Simulation summary

r²SCAN ΔSCF on r²SCAN+rVV10 geometries gives a surface Ga atom (bonded to 4 O; 0.7 Å below the adsorbate-free surface's top heavy atom) beside intact adsorbed MoF6 on clean β-Ga₂O₃(010) surface (adsorption density 0.73 nm⁻²) (remark: its lab check passed, but had no case like this; the surface is metastable, as it has a lower form; partly dissociated, with a bond stretched by over 18%; at best metastable, as a reacted form is lower; a bond of the surface opens) a Ga 2p3/2 chemical shift referenced to the substrate's own Ga 2p3/2 line of 0.51 eV, an initial-state contribution to the Ga 2p3/2 core-level shift relative to the substrate peak of 0.57 eV and a final-state term of ΔEB(Ga 2p3/2) relative to the substrate peak of -0.06 eV. r²SCAN ΔSCF on r²SCAN+rVV10 geometries gives a surface Ga atom (bonded to 3 N, and to N of the adsorbate; level with the adsorbate-free surface's top heavy atom; Ga-N 1.87 to 1.96 Å, Ga-adsorbate N 2.01 Å) beside intact adsorbed Ti(NMe2)4 on bare (10-10) face of GaN (adsorption density 1.01 nm⁻²) (remark: its lab check passed, but had no case like this; partly dissociated, with a bond stretched by over 18%) a Ga 2p3/2 chemical shift referenced to the substrate's own Ga 2p3/2 line of -0.06 eV, an initial-state contribution to the Ga 2p3/2 core-level shift relative to the substrate peak of -0.13 eV and a final-state term of ΔEB(Ga 2p3/2) relative to the substrate peak of 0.07 eV.